Computed values

La2SnSe4 in C2/m by GGA-PBEsol → theoretical direct band gap 1.207 eV
ZnCdGe2P3As in P1 by r²SCAN → theoretical direct band gap 1.148 eV
RbAgO2 in Pmmm by HSE06 → density 5.289 g/cm^3, nearest-neighbor distance averaged over all atoms 2.250 Å, cell length a 3.031 Å, lattice constant b 3.867 Å, unit-cell edge length c 6.036 Å, mean distance between the rubidium site and the 10 closest atoms 3.001 Å
Y3Ge2 in R-3m by HSE06+D3(BJ) → electronic density of states near the Fermi level (within about 0.2 eV) 0.912 states/eV per atom, second-order elastic constant C11 81.04 GPa, second-order elastic constant C12 26.94 GPa, second-order elastic constant C13 24.17 GPa, second-order elastic constant C33 26.94 GPa, second-order elastic constant C44 -2.42 GPa